Simulation summary

| Formula | Symmetry | System | Functional | Remark | Surface energy per unit area [J/m²] |
|---|---|---|---|---|---|
| Ga2SnBi2 | No. 139 | (101)-oriented surface, film 3.7 angstroms in thickness | PBEsol+D3 | doubtful: it includes the strain energy of another functional's geometry | 0.73 |
| Hf4GaSnN2 | P-6m2 | (11-20) surface, 6.4 Å film | GGA-PBEsol | - | 1.90 |
| TaNiGe | Pnma | (100) surface, 9.3 Å film | SevenNet-0 (machine-learned potential) | - | 2.12 |
| B20 PtAl | No. 198 | (001)-oriented surface, film 7.3 angstroms in thickness | GGA-PBEsol | - | 1.63 |
| Ti3MoRh2 | No. 164 | (10-10)-oriented surface, film 3.8 angstroms in thickness | HSE | doubtful: it includes the strain energy of another functional's geometry | 2.69 |
| MgNi2Al | No. 123 | (110)-oriented surface, film 6.1 angstroms in thickness | HSE | doubtful: it includes the strain energy of another functional's geometry | 1.52 |
| MgIrZn2 | No. 139 | (100)-oriented surface, film 7.6 angstroms in thickness | MACE-MPA-0 (machine-learned potential) | - | 1.26 |
| ScZrRh2 | No. 225 | (110)-oriented surface, film 6.8 angstroms in thickness | PET-OMat-S (machine-learned potential) | - | 1.40 |